Computed values

With PBEsol ΔSCF on r2SCAN geometries, we obtain for the rhodium interstitial (Rhᵢ) in β-Si₃N₄ (charge -1, atom: N with 3 Si at 1.74 to 1.76 Å and 1 Rh at 2.35 Å, 2.4 Å from the defect) (remark: such values missed their lab check) a core-level N 1s binding-energy shift (relative to the same site in the perfect crystal) of -0.25 eV and a core-level N 1s binding-energy shift (relative to the mean over N's sites in the perfect crystal) of -0.15 eV.

With ωB97M-V//ωB97X-D3(BJ), we obtain for the gas-phase dissociative electron attachment e⁻ + SiH2(NCMe) → SiH(NCMe) + H⁻ (NCMe: acetonitrile) (remark: not checked against measurements) a thermochemical threshold energy at 0 K of 2.41 eV.

Calculations on thermal ALD of Ru on Ru(0001) from Ru(PhEt)(chd), then O3, then H2 (doses: 10 Pa for 2 s then 100 Pa for 10 s then 100 Pa for 10 s, with 5 s purges, PhEt: ethylbenzene, chd: 1,3-cyclohexadiene) with a mean-field microkinetic model on r2SCAN+rVV10//rev-vdW-DF2 (worse than guessing on published processes) (remark: this model missed its lab check; the model has no sink for the precursor's carbon, so any that stays limits growth; no sign that the precursor is stable) yield a highest temperature of the ALD window (scanned from 50 to 400 °C) of 400 °C.

With r2SCAN meta-GGA, we obtain for a Zn atom (bonded to 3 O; to 4 O without the defect; 1.83 Å from the defect) at an O vacancy (charge 0; the missing O was bonded to 1 In and 3 Zn; nearest metals In at 1.5 Å, Zn at 1.8 Å, Zn at 1.9 Å, Zn at 2.6 Å and Zn at 3.0 Å) in amorphous In-Ga-Zn oxide (In:Ga:Zn = 5:1:6) (remark: such values missed their lab check; a learned potential made the glass) a quadrupole coupling C_Q of ⁶⁷Zn of 17.8 MHz and a field-gradient asymmetry η of 0.75.

Calculations on anatase TiO2 with 1 Sc for Ti and 1 Ta for Ti in 16 formula units (lowest arrangement found, stress-free, space group Pmm2) with r2SCAN+rVV10 (remark: not checked against measurements) yield a shortest lattice constant of 3.791 Å, a middle lattice constant of 3.797 Å, a longest lattice constant of 9.615 Å, a volume per formula unit of 34.60 Å³ and a largest displacement from an ideal site of 0.15 Å.

Calculations on the V_O+H complex in a-InZnO with In:Zn = 2:1 (averaged across sites) with DD-PBE0 (remark: a learned potential made the glass; not checked against measurements) yield a reaction energy per H of filling the vacancy from H2 gas (negative if favourable) (charge 0 when empty and +1 when filled, Fermi level at the conduction band minimum) of -0.37 eV and a reaction energy per H of filling the vacancy from H2 gas (negative if favourable) (charge +2 when empty and +1 when filled, Fermi level at the conduction band minimum) of -0.16 eV.

Calculations on F–H bond scission of HF* to F* + H* over Mo(321) with harmonic transition-state theory on RPBE//rev-vdW-DF2 yield a log10 of the forward rate constant in s⁻¹ (200 °C) of 12.2, a log10 of the forward rate constant in s⁻¹ (300 °C) of 12.3, a log10 of the forward rate constant in s⁻¹ (400 °C) of 12.4, a log10 of the backward rate constant in s⁻¹ (300 °C, per site at unit coverages) of -5.6 and a log10 of the reaction probability per collision from the gas (300 °C) of -0.3.

With HSE06 ΔSCF on r2SCAN+rVV10 geometries, we obtain for an N atom (in C6H18HfN3; bonded to 2 C and Hf) of the adsorbed product of the step Hf(NMe2)4 → Hf(NMe2)3* + NMe2* on clean (1̄11) face of HfO₂ in the monoclinic phase (coverage = 0.76/nm2) (remark: not checked against measurements; the product may have lower forms) a core-level N 1s binding-energy shift (relative to N bonded to 2 C and Hf in gaseous Hf(NMe2)4) of -0.01 eV.

Calculations on the etch step *WF4 + *F → WF5(g) (the W is an adatom, and takes F from the terrace) on W(110) with its terrace covered by 3.5 F per nm² (1.13 nm^2 surface supercell) with RPBE//r2SCAN+rVV10 (remark: not checked against measurements; the reference surface isn't in its lowest form; the surface rearranged as it relaxed) yield a reaction energy (to the adsorbed products, before desorption) of 0.63 eV and a reaction energy (to the adsorbed product in its lowest form found) of 0.59 eV.

With r2SCAN-D4//PBE0-D3(BJ), we obtain for the gas-phase reaction WBr5 + SiH4 → WHBr4 + SiH3Br (remark: not checked against measurements; spin-orbit coupling is treated only roughly) a reaction enthalpy at 298 K of 7.2 kJ/mol.

Calculations on the polar dissociation of an isolated AlH₂I molecule to AlH₂⁺ and I⁻ by electron impact with r2SCAN-D4//ωB97X-D3(BJ) (remark: not checked against measurements) yield a thermochemical threshold energy at 0 K of 7.83 eV.

Calculations on gaseous Ga(vinyl) (name: vinylgallium) with CCSD(T)//ωB97X-D3(BJ) (remark: not checked against measurements; more diffuse functions might bind the anion more; the ion is at best metastable) yield an adiabatic electron affinity of 0.06 eV and an anion vertical detachment energy of 0.07 eV.